Calculated properties

r²SCAN gives Ti2NbC3 (P6_3/mmc, No. 194) a volumetric mass density of 5.92 g/cm^3, a cohesion energy of 7.29 eV per atom and a DOS at EF of 0.388 per eV per atom.
r²SCAN predicts that fcc Fe23B6 has a volumetric mass density of 7.44 g/cm^3, a signed distance to the hull of all other phases (positive above) of 33 meV/atom, a cohesion energy of 5.10 eV per atom and a DOS at EF of 0.51 per eV per atom. Experiment gives Fe23B6 (Fm-3m) a density of 7.38 g/cm³ (cubic).
r²SCAN+U gives SrLaNbVO6 (Pc, No. 7) a volumetric mass density of 6.05 g/cm^3 and a signed distance to the hull of all other phases (positive above) of -17 meV/atom.
PBEsol predicts that Co3Mn3Ge2Te4 (P-6m2, No. 187) has a volumetric mass density of 7.56 g/cm^3, a signed distance to the hull of all other phases (positive above) of 78 meV/atom and a DOS at EF of 0.74 per eV per atom.